DFT results

Formula  Symmetry  System  Method  Remark  Result
Hf(NEtMe)4 adsorbed on amorphous HfO2 with 6.7 OH per nm²  -  coverage 0.42 per nm², reacted: HfC12H33N4 (with H from the surface, on O)  rev-vdW-DF2//r2SCAN+rVV10  not checked against measurements; one small patch, and a learned potential made the glass; other products may be lower  ΔE_ads, reactive, from the gas phase (exothermic < 0) -2.07 eV
BN  F-43m  in tension along [100], other stresses relaxed  r2SCAN  past the first instability in r2SCAN  elastic strain energy per atom under a tensile strain of 27.5% 914.6 meV per atom; elastic strain energy per atom under a tensile strain of 30% 1066.8 meV per atom; elastic strain energy per atom under a tensile strain of 32.5% 1226.1 meV per atom; elastic strain energy per atom under a tensile strain of 35% 1391.5 meV per atom; elastic strain energy per atom under a tensile strain of 37.5% 1561.8 meV per atom; elastic strain energy per atom under a tensile strain of 40% 1736.2 meV per atom
AlHCl2(ads) → AlHCl(ads) + Cl(ads) on the Ir(111) surface  -  -  harmonic transition-state theory on rev-vdW-DF2  this method missed its lab check on barriers  reactive sticking coefficient at 300 °C (log10) 0.0
Si(111), with one F on each top Si atom  -  etch step (*Si)SiF3 + *Si-F → *Si + *Si + SiF4(g) (SiF4 leaving, with a neighbour's F; once the site has reacted with 2 F2), 1.15 nm² cell  RPBE//r2SCAN+rVV10  not checked against measurements; an adsorbed atom starts beneath the surface  reaction energy with the adsorbed products as the final state -1.14 eV
the gas-phase reaction Al(CH3CH(CH2)CH3)2F → Al(CH3CH(CH2)CH3)(CH3CHCH2)F + CH3  -  -  rev-vdW-DF2//PBE0-D3(BJ)  not checked against measurements  enthalpy change for the reaction at 298 K 308.8 kJ mol⁻¹
gas-phase dissociative electron attachment e⁻ + GeMe3(NMe2) → GeMe3⁻ + NMe2  -  -  ωB97M-V//ωB97X-D3(BJ)  not checked against measurements  thermodynamic threshold energy at 0 K 2.01 eV
gas-phase dissociation InH3(OMe2)⁺ (rearranged) → InH3 + Me2O⁺  -  -  ωB97M-V//ωB97X-D3(BJ)  not checked against measurements; DFT may falsely share the charge between the ion's pieces  dissociation energy at 0 K 1.74 eV
gaseous NbF4(OH2)  -  name: aquatetrafluoroniobium  ωB97M-V//ωB97X-D3(BJ)  not checked against measurements  adiabatic electron affinity (anion is a weakly bound complex of fragments) 1.37 eV
rutile GeO2  P42/mnm  Si migration by the vacancy mechanism, path: the lowest for long-range travel along one line, on Ge's site, paired with a vacancy of Ge, charge -4  HSE06  not checked against measurements  migration energy 2.77 eV
a-Ga-Zn-O (cation ratio Ga:Zn = 1:1)  -  H atom (neighbours Ga at 1.70 Å (which has 3 O), Ga at 1.73 Å (3 O); nearest O at 2.66 and 2.69 Å) at an O vacancy holding one H (charge 0; as H on metal; the missing O was bonded to 2 Ga and 1 Zn; nearest metals Ga at 1.8 Å, Ga at 2.0 Å, Zn at 2.4 Å, Ga at 3.6 Å and Ga at 3.7 Å)  HSE06 on r2SCAN geometries  not checked against measurements; a learned potential made the glass; this form is never the stable one in HSE06  isotropic hyperfine constant A_iso of ¹H 66.5 MHz; ¹H hyperfine interaction along the principal axis of weakest coupling 58.4 MHz; intermediate-magnitude principal value of the ¹H hyperfine tensor 59.7 MHz; ¹H A-tensor principal value (largest by absolute value) 81.3 MHz
a Ga dangling bond (backed by three N) near the interface of SiO2 on the polar faces of GaN  -  0.7 Å into the GaN from interface 1, the Ga face, (0001), of GaN against SiO2, total charge 0, reaction: among the atoms of Ga• + HF, a step that breaks N-Ga, Ga-F and O-H and forms Ga-H, Ga-F and Ga-O  r2SCAN+rVV10  one path at one site in one model; a more direct path may be much lower; more than one step, with one saddle converged; not checked against measurements  transition-state energy, E_TS, with the bare neutral dangling bond and HF in the gas phase as the energy zero 0.28 eV
added chlorine atom in amorphous Ti42Si8N50  -  in one cell, at the highest saddle of the easiest endless path, with nearby atoms Si 2.16, Ti 2.23, Si 2.37, Ti 2.43, Ti 2.54 Å away, without zero-point energy  r2SCAN  not checked against measurements; a site's energy may be too low, if the glass itself settled; a most stable site has a host atom moved to another place, and a lower one may have been missed; for H in metallic glasses such barriers are mostly above the measured ones; a learned potential made the glass  diffusion barrier 4.27 eV
aqueous [Cu(OH)2]⁻  -  linear, singlet  B3LYP-D4/C-PCM with no outer waters  -  bond distance d(O–H) for the H with the most positive atomic charge 0.969 Å; E_ZPE 62.4 kJ mol⁻¹; harmonic ν_s(Cu–L) 469 cm-1; CN of Cu 2
beta-Si3N4  -  carbon substituting for silicon, charge +1, spin 1/2, about Cs symmetry, nucleus: N with 3 Si at 1.73 Å, 2.8 Å from the atom with the most spin, mean of 2 alike  PBEsol on HSE06 geometries  -  isotropic part of the nitrogen-14 hyperfine tensor 0.56 MHz; ¹⁴N anisotropic hyperfine constant b (A∥ = a + 2b) 1.27 MHz; ¹⁴N nuclear quadrupole coupling constant -2.12 MHz; ∫(ρ↑ − ρ↓) dV over the atom's Voronoi cell 0.020 electrons
Cu(100), with half a layer of Cl in fourfold hollows (c(2×2))  -  reaction Cl* + BuSH → SBu* + HCl (BuSH = butanethiol), 1.01 nm² cell  r2SCAN+rVV10  -  d_TS(H–Cl) of the bond formed in the reaction 1.41 Å; d_TS(S–Cu) of the bond formed in the reaction 2.21 Å; H–S separation at the saddle point for the bond that breaks 1.80 Å; Cl-Cu interatomic distance at the TS geometry (min. of 4 bonds broken in the reaction) 2.65 Å; longest chlorine–copper distance in the transition state among the 4 such bonds broken in the reaction 3.78 Å; lower limit of the transition-state imaginary frequency 44 cm-1
gas-phase fragmentation of the rearranged TeO2Br⁺ cation to O⁺ and neutral TeOBr  -  -  ωB97M-V//ωB97X-D3(BJ)  not checked against measurements  dissociation energy at 0 K 6.73 eV
amorphous SiO2 on amorphous InGaZnO4 (model 2)  -  O atom (bonded to 1 H at 0.97 Å, 2 Ga at 1.87 to 2.27 Å and 1 Zn at 2.17 Å; bonded to the added H; 5.0 Å into the amorphous InGaZnO4 from the interface) at interstitial H (charge +1; 5.0 Å into the amorphous InGaZnO4 from the interface) in a stack  PBEsol ΔSCF on HSE06 geometries  atoms' shifts narrowly missed their lab check; one small model of the interface; includes a wider rearrangement of the stack  O 1s chemical shift relative to the same atom in the absence of the defect 1.52 eV; initial-state component of the O 1s CLS vs. the same atom in the defect-free cell 1.02 eV; final-state (screening) contribution to the O 1s binding energy shift relative to the same atom in the defect-free structure 0.50 eV
a shorted capacitor of tetragonal (P4mm) PbTiO3 (001) between TiN(001) electrodes  -  16 cation planes thick, ending in TiO2 below and PbO above, rock-salt TiN strained to fit the film, abrupt single-domain model, polarized away from the top interface, planes counted from the interface that the polarization points away from  r2SCAN+rVV10  not checked against measurements; the electrode is strained by up to 8.1%  average cation Bader charge in cation layer 1 1.32 e; average cation Bader charge in cation layer 2 2.25 e; average cation Bader charge in cation layer 3 1.42 e; average cation Bader charge in cation layer 4 2.27 e; average cation Bader charge in cation layer 5 1.42 e; average cation Bader charge in cation layer 6 2.28 e
amorphous InGaZnO4 generated with a cooling rate of 3 K/ps  -  Zn atom (bonded to 4 O; 2.91 Å from the defect) (the lower in coupling of 2 such) at an O vacancy holding one H (charge -1; as H on metal; the missing O was bonded to 2 In and 1 Zn; nearest metals Zn at 1.4 Å, Ga at 1.5 Å, In at 2.4 Å, Zn at 2.9 Å and Zn at 3.5 Å)  r2SCAN  such values missed their lab check; a learned potential made the glass; metals trap two of the electrons, and in HSE06 such forms are almost never as stable as charge +1  ⁶⁷Zn quadrupolar coupling constant C_Q 27.4 MHz; EFG asymmetry parameter η 0.84
L12 AlZr3  -  r2SCAN structure  PBEsol + Boltzmann transport with a constant mean free path  not checked against measurements  Δρ_⊥/ρ_0 (orbital, averaged over three axes, Bλ = 100 T·nm) 1.7 %; Δρ_⊥/ρ_0 (orbital, averaged over three axes, Bλ = 1000 T·nm) 32 %; relative resistivity change from orbital motion in a longitudinal magnetic field, averaged over three axes at Bℓ = 100 T nm 0.86 %; relative resistivity change from orbital motion in a longitudinal magnetic field, averaged over three axes at Bℓ = 1000 T nm 9.6 %
gaseous Rh(MeCp)(C2H4)⁺  -  doublet, cation of: (ethylene)(methylcyclopentadienyl)rhodium  ωB97X-D3(BJ)  -  stockholder (Hirshfeld) charge on Rh 0.48 e; Hirshfeld charge q(MeCp) 0.38 e; ethylene ligand charge (Hirshfeld) 0.14 e; Hirshfeld spin density on Rh 0.63; Hirshfeld spin population on the MeCp ligand 0.25; Hirshfeld spin population on the ethylene ligand 0.11
gaseous BMeCl2  -  name: dichloro(methyl)borane  ωB97M-V without VV10//ωB97X-D3(BJ)  not checked against measurements  mean static electronic polarisability 8.20 Å³
reaction SiF* → F* + Si* on Si-terminated hexagonal MoSi2(10-11)  -  -  rev-vdW-DF2  this method missed its lab check  E_TS − E_IS, with the adsorbed reactant as initial state 1.03 eV
H-covered Si(001)-2×1, with one P atom just under the site  -  reaction SiH4(g) + H* → SiH3* + H2(g) (exchange with a surface group; the molecule's Si atom gives one of its own H atoms to the leaving group, and takes the surface's) at a surface Si atom, 2.36 nm² cell  rev-vdW-DF2//r2SCAN+rVV10  not checked against measurements  activation energy from the adsorbed state 2.31 eV; transition state energy with respect to the isolated reactants 2.11 eV; reverse activation barrier measured from the adsorbed final state 2.34 eV; energetic span of the reaction path, desorption included (largest rise from any state to a later one) 2.31 eV
first intermediate in the aqueous cleavage of the Si-H bond of SiH(SiH3)2-H (a cluster model of silicon) by OH⁻ with N(CH3)4⁺  -  3 further explicit waters, etchant at 1 mol/L, its parts already together, associative path; at this point: adduct  B3LYP-D4/C-PCM  -  Si–H(leaving group) distance 1.497 Å; interatomic distance between Si and O in the new bond 1.859 Å; ∠(new bond, bond to LG) 92 deg
bare Mo(110)  -  reaction [C6H17N2Si]* + Mo(cht)(CO)3 → [C6H17N2Si]Mo(cht)(CO)2* + CO (Mo(cht)(CO)3 = tricarbonyl(cycloheptatriene)molybdenum) at a full inhibitor layer of bis(dimethylamino)dimethylsilane (bound by SiMe2(NMe2)2 → SiC6H17N2* + ½ H2; 2.0 per nm²), 1.54 nm² cell, gas at 10 Pa  transition-state theory on rev-vdW-DF2//r2SCAN+rVV10  not checked against measurements; an unconfirmed saddle; with estimated vibrations  log10 of the net rate per site in s⁻¹ at 150 °C, ignoring competing reactions -18.0; log10 of the net rate per site in s⁻¹ at 250 °C, ignoring competing reactions -15.3; log10 of the net rate per site in s⁻¹ at 350 °C, ignoring competing reactions -13.5
gaseous GaMe(vinyl)  -  name: methyl(vinyl)gallium  ωB97M-V//ωB97X-D3(BJ)  -  RMS radius of the vertically ionized orbital 1.9 Å
gaseous CoO(OH)2⁻  -  anion of: dihydroxooxocobalt  ωB97M-V//ωB97X-D3(BJ)  -  ground-state spin multiplicity (2S + 1) 5
abstraction reaction SiHCl3 + CH3 → SiCl3 + CH4 in the gas phase  -  -  ωB97M-V//ωB97X-D3(BJ)  -  transmission coefficient κ (Eckart tunneling, highest TS, 100 °C) 1.8; transmission coefficient κ (Eckart tunneling, highest TS, 200 °C) 1.5; transmission coefficient κ (Eckart tunneling, highest TS, 300 °C) 1.3; transmission coefficient κ (Eckart tunneling, highest TS, 400 °C) 1.2
a-In-Ga-O (cation ratio In:Ga = 1:2)  -  O atom (bonded to 1 In and 2 Ga; 3.36 Å from the defect) (the lower in coupling of 2 such) at an O vacancy (charge 0; the missing O was bonded to 1 In and 2 Ga; nearest metals Ga at 1.6 Å, Ga at 1.7 Å, In at 2.2 Å, In at 3.3 Å and Ga at 3.5 Å)  r2SCAN  such values missed their lab check; a learned potential made the glass  ¹⁷O quadrupole coupling constant (C_Q) -5.41 MHz; EFG asymmetry parameter η 0.76
nitrogen-doped polar orthorhombic HfO2 (space group Pca2_1), N on 3.12% of anion sites, compensating V_O on 1.56% of O sites  -  stress-free, Hf32O61N2 cell  PBEsol  not checked against measurements  arithmetic mean of the Voigt and Reuss bulk moduli 223 GPa; modulus of rigidity (Hill average) 109 GPa
bilayer of α-In2Se3-type In2S3 (fourfold side up) on α-In2Se3-type In2S3 (fourfold side down) sliding from AbBcA BaCcB to AbBcA CbAaC stacking  -  sites lettered from the bottom, anions in capitals  r2SCAN+rVV10  not checked against measurements  magnitude of the electrostatic potential step across a lone α-In2Se3-type In2S3 layer on this lattice 1.64 V; 2D elastic stiffness constant C11 of the monolayer 87.1 N/m; 2D elastic stiffness constant C12 of the monolayer 32.7 N/m